Calculated properties

tetragonal Zn3BeSe4 [I-42m, No. 121] was studied in HSE06, where its formation energy equals -0.9 eV/atom.

Within r2SCAN, rhombohedral BiAlO3 is found to have a formation energy of -2.3 eV/atom.

Li6Cd3Tl [P21/m] was studied in r2SCAN, where its D_calc equals 5.31 g/cc, its energy relative to competing phases equals 24 meV per atom, its E_coh per atom equals 1.72 eV/atom and its DOS at EF equals 0.29 per eV per atom.

AcSi3 [P63/mmc] was studied in anisotropic Eliashberg theory in r2SCAN, where its r2SCAN superconducting critical temperature from the anisotropic Eliashberg equations equals 3.5 K.

Within r2SCAN+rVV10, the (010) surface of CsCOF3 [P21/c] is found to have a surface formation energy of 0.2 J/m².

orthorhombic Y3WO7 [Cmcm, No. 63] was studied in r2SCAN+U+rVV10, where its D_calc equals 6.55 g/cc and its energy relative to competing phases equals 12 meV per atom.

rhombohedral Fe5Co2 [R-3m, No. 166] was studied in r2SCAN, where its cell volume per atom equals 11 Å³ per atom.

BaCaCoN2 [C2/m] was studied in r2SCAN, where its maximum magnetic moment on an individual atom equals 1.62 μB, its magnetization equals 0.00 T and its energy by which FM order is favored over the best competing order equals -133 meV per magnetic atom.

triclinic tetrasodium silicate [P-1, No. 2] was studied in r2SCAN, where its bulk modulus B0 equals 65 GPa.

Within derived from HSE06, and from the Bethe-Salpeter equation (on r2SCAN's bands, from G0W0's gap), with any spin-orbit correction, monoclinic NaNdBr4 [P2/c, No. 13] is found to have an optical gap (first bright exciton, SOC-corrected) of 5.70 eV.

HfSiS [P4/nmm] was studied in r2SCAN+rVV10, where its rigidity modulus equals 102 GPa and its Young's modulus of elasticity equals 248 GPa.

Within r2SCAN, from the optical spectrum, trigonal germanium ditelluride [P-3m1, No. 164] is found to have an intraband plasma frequency of 8.26 eV.